With LDA, we obtain for the neutral V_Se defect (site 1 of 3) in Ga2In2Se3Te in No. 156 (vs. pure elements, 32 atoms/cell) (remark: doubtful: it includes the strain energy of another functional's geometry) an E_form of 2.4 eV.
With LDA, we obtain for the neutral Al_i defect in AlZr2C MAX phase (vs. pure elements, 32 atoms/cell) an E_form of -1.0 eV.
With optB88-vdW, we obtain for the neutral V_Se defect (site 4 of 4) in WSeTe in No. 156 (vs. pure elements, 36 atoms/cell) (remark: doubtful: it includes the strain energy of another functional's geometry) an E_form of 3.1 eV.
With r2SCAN+rVV10, we obtain for the neutral Pt_Se defect in Pt2S2SeTe in No. 156 (vs. pure elements, 24 atoms/cell) (remark: doubtful: it includes the strain energy of another functional's geometry) an E_form of 0.9 eV.
With r²SCAN, we obtain for the neutral V_Ti defect (site 2 of 2) in Ti4Zr3N7 in No. 12 (vs. pure elements, 42 atoms/cell) an E_form of 2.7 eV.
With GGA-PBEsol, we obtain for the neutral V_Ga defect (site 3 of 3) in AlGaP2 in No. 6 (vs. pure elements, 24 atoms/cell) (remark: doubtful) an E_form of 4.4 eV.
With r²SCAN, we obtain for the neutral V_O defect (site 5 of 5) in LiHFePO5 in No. 2 (vs. pure elements, 36 atoms/cell) (remark: not the ground state; doubtful: it includes the strain energy of another functional's geometry) an E_form of 5.3 eV.
Calculations on a neutral Sn-on-Ge antisite in Mg2SnGeO6 in R3 (40-atom cell, from the pure elements) with GGA-PBEsol yield an E_form of 0.5 eV.
With MS2, we obtain for the neutral V_As defect (site 3 of 5) in Al4BAs5 in No. 8 (vs. pure elements, 30 atoms/cell) (remark: doubtful: it includes the strain energy of another functional's geometry) an E_form of 3.9 eV.
With rVV10, we obtain for the neutral V_Bi defect (site 2 of 3) in α-Bi2SeO5 in No. 39 (vs. pure elements, 32 atoms/cell) an E_form of 6.3 eV.
Calculations on the neutral V_Ta defect in TaNaN2 in No. 166 (vs. pure elements, 28 atoms/cell) with SevenNet-0+D3(BJ) (machine-learned potential) yield an E_form of 11.7 eV.
With PBE+D3(BJ), we obtain for a neutral Cs interstitial in hexagonal CsMgCl3 in P63/mmc (30-atom cell, from the pure elements) (remark: doubtful: it includes the strain energy of another functional's geometry) an E_form of 2.2 eV.
Calculations on the neutral Ga_i defect in AlGaN2 in No. 156 (vs. pure elements, 36 atoms/cell) with GGA-PBE yield an E_form of 8.9 eV.
Calculations on a neutral N vacancy (next to 1 Si) in ZnSiN2 in R3m (28-atom cell, from the pure elements) with SevenNet-l3i5+D3(BJ) (machine-learned potential) yield an E_form of 1.6 eV.
Calculations on the neutral V_Nb defect in fluorite-type NbH2 in No. 225 (niobium-rich, 24 atoms/cell) with BLYP (remark: doubtful: it includes the strain energy of another functional's geometry) yield an E_form of 1.0 eV.
With GGA-PBE, we obtain for the neutral Al_In defect (site 1 of 2) in AlGa2In2As5 in No. 160 (vs. pure elements, 40 atoms/cell) an E_form of -0.6 eV.
With PET-OMat-S (machine-learned potential), we obtain for the neutral V_Mg defect in ZnMgO2 in No. 166 (biaxially strained by -1.5% in the (0001) plane ({111} in cubic notation), cell of 28 atoms, elemental reference states) an E_form of 6.8 eV.
Calculations on the neutral As_i defect in GaInAs2 in No. 156 (vs. pure elements, 36 atoms/cell) with GGA-PBEsol yield an E_form of 2.1 eV.
With EAM (force field), we obtain for the neutral Mg_i defect in hcp Mg (vs. pure elements, 36 atoms/cell) an E_form of 2.3 eV.
With GGA-PBEsol, we obtain for a neutral Zr-on-Ta antisite in ZrTaC2 in R-3m (28-atom cell, from the pure elements) an E_form of -0.4 eV.
Calculations on the neutral Sc_In defect in AlInSc2N4 in No. 166 (vs. pure elements, 32 atoms/cell) with GGA-PBE (remark: doubtful: it includes the strain energy of another functional's geometry) yield an E_form of -5.0 eV.
With PBE+D3(BJ), we obtain for a neutral O vacancy in rock-salt ZnO in Fm-3m (32-atom cell, Zn-rich) an E_form of 1.4 eV.
Calculations on the neutral Pd_Na defect in Pd3NaO4 in No. 223 (vs. pure elements, 32 atoms/cell) with r²SCAN yield an E_form of 4.6 eV.
Calculations on the neutral Sb_P defect in In2PSb in No. 156 (vs. pure elements, 36 atoms/cell) with GGA-PBE yield an E_form of 0.1 eV.